Simulation summary

harmonic transition-state theory on r²SCAN+rVV10//rev-vdW-DF2 run on reaction Ta(N(CH3)2)2* → Ta(N(CH3)2)* + N(CH3)2* on Si-terminated TaSi2(10-12) (remark: the same calculation in rev-vdW-DF2 missed its lab check on barriers) finished: log10(k1/s⁻¹), forward step, T = 200 °C = 6.5, log10(k1/s⁻¹), forward step, T = 300 °C = 7.7, log10(k1/s⁻¹), forward step, T = 400 °C = 8.6, log10 of the reverse rate coefficient in s⁻¹ per surface site at 300 °C, for unit coverages of the reacting species = 6.7
harmonic transition-state theory on r²SCAN+rVV10//rev-vdW-DF2 run on dissociation of Al(N(CH3)2)(CH3)2* into Al(CH3)2* and N(CH3)2* on Al-terminated Al3Ti(110) (remark: the same calculation in rev-vdW-DF2 missed its lab check on barriers; only an estimate, as no saddle converged; further bonds break past the saddle) finished: log10(k1/s⁻¹), forward step, T = 200 °C = 5.8, log10(k1/s⁻¹), forward step, T = 300 °C = 7.2, log10(k1/s⁻¹), forward step, T = 400 °C = 8.1, log10 of the reverse rate coefficient in s⁻¹ per surface site at 300 °C, for unit coverages of the reacting species = 6.8, log10 of the reaction probability per gas-surface collision at 300 °C = 0.0
harmonic transition-state theory on r²SCAN+rVV10//rev-vdW-DF2 run on elementary step MoO2Br2* + H* → MoO2Br* + HBr* on hexagonal MoSi2(10-11) with Si termination (remark: the same calculation in rev-vdW-DF2 missed its lab check on barriers) finished: log10 k_fwd (s⁻¹ per site, unit coverages) at 200 °C = -4.2, log10 k_fwd (s⁻¹ per site, unit coverages) at 300 °C = -1.1, log10 k_fwd (s⁻¹ per site, unit coverages) at 400 °C = 1.1, log10 of the reverse rate coefficient in s⁻¹ per surface site at 300 °C, for unit coverages of the reacting species = 8.9
harmonic transition-state theory on r²SCAN+rVV10//rev-vdW-DF2 run on the reaction Al(CH3)* + H* → Al* + CH4* on Mo(321) (remark: the same calculation in rev-vdW-DF2 missed its lab check on barriers; a lower path, on which other bonds change too, may exist) finished: log10 k_fwd (s⁻¹ per site, unit coverages) at 200 °C = -7.4, log10 k_fwd (s⁻¹ per site, unit coverages) at 300 °C = -3.7, log10 k_fwd (s⁻¹ per site, unit coverages) at 400 °C = -1.1, log10 of the reverse rate coefficient in s⁻¹ per surface site at 300 °C, for unit coverages of the reacting species = 0.7
harmonic transition-state theory on RPBE//rev-vdW-DF2 run on reaction Ti(CH3CH(CH3)O)2(NH2)* → Ti(CH3CH(CH3)OH)(CH3CH(CH3)O)(NH)* on N/Ti-terminated TiN(100) finished: log10(k1/s⁻¹), forward step, T = 200 °C = -1.8, log10(k1/s⁻¹), forward step, T = 300 °C = 0.8, log10(k1/s⁻¹), forward step, T = 400 °C = 2.7, log10 kr (s⁻¹) for the reverse reaction at 300 °C = 12.7
harmonic transition-state theory on r²SCAN+rVV10//rev-vdW-DF2 run on reaction Rh(acac)(cod)* → Rh(CH3C(O)CHC(CH2)O)(cod)* + H* on Rh(211), acac: acetylacetonate, cod: 1,5-cyclooctadiene (remark: the same calculation in rev-vdW-DF2 missed its lab check on barriers; the slab's lower magnetic state isn't used) finished: log10(k1/s⁻¹), forward step, T = 200 °C = 9.1, log10(k1/s⁻¹), forward step, T = 300 °C = 9.7, log10(k1/s⁻¹), forward step, T = 400 °C = 10.1, log10 of the reverse rate coefficient in s⁻¹ per surface site at 300 °C, for unit coverages of the reacting species = -2.5, log10 of the reaction probability per gas-surface collision at 300 °C = 0.0
harmonic transition-state theory on RPBE//rev-vdW-DF2 run on dissociation of cyclo[CH(SiH2)CHCHCHCH]* into cyclo[CH(SiH)CHCHCHCH]* and H* on the Ru/Si-terminated (110) slab of CsCl-type RuSi finished: log10(k1/s⁻¹), forward step, T = 200 °C = 8.5, log10(k1/s⁻¹), forward step, T = 300 °C = 9.4, log10(k1/s⁻¹), forward step, T = 400 °C = 10.0, log10 of the reverse rate coefficient in s⁻¹ per surface site at 300 °C, for unit coverages of the reacting species = 10.3
harmonic transition-state theory on RPBE//rev-vdW-DF2 run on dissociation of adsorbed Al(N(CH3)2)Cl2 into adsorbed AlCl2 and adsorbed N(CH3)2 on Al/Ir-terminated IrAl(110) finished: log10(k1/s⁻¹), forward step, T = 200 °C = 2.4, log10(k1/s⁻¹), forward step, T = 300 °C = 4.3, log10(k1/s⁻¹), forward step, T = 400 °C = 5.5, log10 of the reverse rate coefficient in s⁻¹ per surface site at 300 °C, for unit coverages of the reacting species = 6.7, log10 of the reaction probability per gas-surface collision at 300 °C = -4.3